Q: What does r2SCAN+U give for KFeO₂ (space group Pna2₁)?
A: The calculated minimum direct band gap is 3.65 eV.

Q: What does ensemble Monte Carlo (on r2SCAN's valleys corrected by HSE06) give for AlS (space group P6₃/mmc) (bands: hse06, direction: fastest, kelvin: 300, field: 100, length: 50) (remark: still rising where the simulation ends)?
A: The peak electron drift velocity is 1.02 10⁷ cm/s.

Task: estimate the r2SCAN+U result for La₂CrO₆ (space group C2/c).
Answer: heat of formation -3.02 eV/atom

Q: What does derived from AMSET without the carriers' screening of phonons (r2SCAN's bands fitted to HSE06's, with spin-orbit coupling), and from the phonons' Boltzmann equation (r2SCAN) give for AgCu2VSe4 (space group P-42m) (temperature: 300)?
A: The peak p-type ZT at 600 K with the lattice thermal conductivity scaled from 300 K is 0.73.

Q: What does r²SCAN give for Mg₂Pt₃O₈ (space group C2/m)?
A: The calculated density is 8.37 g/cm3, the energy relative to the most stable decomposition products is 35 meV per atom and the cohesive energy (E_coh) is 4.66 eV/atom.

Task: estimate the Boltzmann equation in PET-MAD, on a structure that the potential relaxed and DFT didn't result for HfGe₂O₆ (space group P4₂/mnm) (temperature: 300, grain: 20).
Answer: average lattice thermal conductivity at room temperature for a grain size of 20 nm (BTE, machine-learning potential) 5.31 W/(m K)

Task: estimate the r2SCAN+rVV10 result for La₃MgO (space group Pm3̄m).
Answer: Ep,mid/Ep,max of the three principal plasma energies 1, total solar absorptance of a smooth, flat surface 37 %, daylight transmittance at a film thickness of 200 nm 0.00 %, plasmonic quality factor −ε1/ε2 at 555 nm 0.79, reflectance (555 nm) 67 % and 555 nm reflectivity contrast between light polarizations 0 points

Q: What does G₀W₀@r2SCAN give for K₂Ge₂TaNbO₁₀ (space group P1̄)?
A: The lowest direct r2SCAN+G0W0 bandgap is 5.42 eV and the G₀W₀/r²SCAN gap difference Eg(direct) − Eg(fundamental) is 0.10 eV.

Task: estimate the r²SCAN result for ZrCuSiAs-type LaMnAsO (temperature: 300) (remark: without scattering by spins).
Answer: r2SCAN Boltzmann-transport lattice thermal conductivity κl along the best-conducting direction at room temperature 13.54 W/(m K), isotope-pure κph at room temperature, averaged over directions (BTE, r2SCAN) 10.67 W/(m K), a-axis lattice thermal conductivity at room temperature (r2SCAN, phonon BTE) 13.54 W/(m K), b-axis κl at room temperature obtained by solving the BTE with the r²SCAN functional 13.54 W/(m K) and lattice contribution to the c-axis thermal conductivity at room temperature from Boltzmann transport theory at the r2SCAN level 4.92 W/(m K)

Task: estimate the r²SCAN result for FeIr₂ (space group Immm).
Answer: incompressibility 279 GPa

Q: What does r2SCAN+U give for AgFePt₂O₆ (space group C2/m) (remark: the magnetic order is undecided)?
A: The magnetization M is 0.50 μB/atom.

Task: estimate the r2SCAN+rVV10 result for InGa3 (space group Pm-3m).
Answer: heat of formation 0.13 eV/atom

Q: What does r²SCAN give for Cu₃Sb (space group P6₃/mmc)?
A: The atomic volume is 14.6 A^3/atom.

Task: estimate the r2SCAN+rVV10 result for Zr2RhPtCuSn2 (space group R3m).
Answer: calculated density 9.93 g/cm3, energy relative to the most stable decomposition products 52 meV per atom and cohesive energy (E_coh) 5.81 eV/atom

Q: What does r²SCAN give for PON(010) (space group Cc)?
A: The ionization potential is 8.73 eV.

Task: estimate the r²SCAN result for Rh2Pt (space group Immm).
Answer: transport spin polarisation Pt (negative for minority spin) 0.00 %, lowest intraband plasma frequency over all polarization directions 8.34 eV, maximum plasma frequency over all directions 8.77 eV, electron mean free path–resistivity product λρ_0 3.7 10⁻¹⁶ Ω m², product of bulk resistivity and mean free path along the most favourable axis 3.5 10⁻¹⁶ Ω m² and ρ × λ (worst-case axis) 3.9 10⁻¹⁶ Ω m²

Q: What does r2SCAN+D4, with independent particles give for Hf5N4 (space group P-3m1)?
A: The film k at 193 nm is 1.48 and the refractive index n of the film at 193 nm is 2.35.

Task: estimate the r²SCAN result for CoNi₂Si₆(051) (space group Immm) (ISPIN = 1).
Answer: surface energy σ 1.50 J m-2

Task: estimate the r2SCAN+U result for CuCrO₂ (space group P6₃/mmc).
Answer: calculated density 5.60 g/cm3 and energy relative to the most stable decomposition products -59 meV per atom

Q: What does B3LYP give for SnBrF (space group Pnma)?
A: The atomic volume is 56.7 A^3/atom.

Q: What does r²SCAN give for the (10-11) surface of Y3GaN2 (space group P63/mmc)?
A: The surface energy σ is 1.26 J m-2.

Task: estimate the r2SCAN+U result for SrThV2O6 (space group P21/m).
Answer: incompressibility 174 GPa

Q: What does r²SCAN give for Ga₆GeAs₄Se₅ (space group Imm2)?
A: The atomic volume is 24.0 A^3/atom.

Task: estimate the r2SCAN+rVV10 result for the (-111) surface of (C2H6)(CH4)(HCl)2(PBrF2) (space group P1).
Answer: surface energy σ 0.08 J m-2

Q: What does r²SCAN give for ScZr3Ru4 (space group R-3m)?
A: The heat of formation is -0.75 eV/atom.

Task: estimate the r²SCAN result for Sc₂ZrC₄ (space group P4/mmm).
Answer: incompressibility 169 GPa

Task: estimate the r²SCAN result for Li₅CuBi₂ (space group P4̄m2).
Answer: calculated density 5.97 g/cm3, energy relative to the most stable decomposition products 61 meV per atom and cohesive energy (E_coh) 2.51 eV/atom

Task: estimate the r2SCAN+rVV10 result for TiRuTe (space group F4̄3m).
Answer: incompressibility 163 GPa

Q: What does r2SCAN+U give for VBO₄ (space group P3₁21)?
A: The shear modulus is 40 GPa and the Young's modulus is 87 GPa.

Q: What does r²SCAN give for BaCdSiS₄ (space group Ama2)?
A: The electronic dielectric constant is 4.60.

Task: estimate the r2SCAN+U result for TlV2O5 (space group P21/c) (remark: the magnetic order is undecided).
Answer: magnetization M 0.12 μB/atom

Q: What does r2SCAN+rVV10 give for Ca₂PdV₂O₈ (space group P2₁/c)?
A: The heat of formation is -2.62 eV/atom.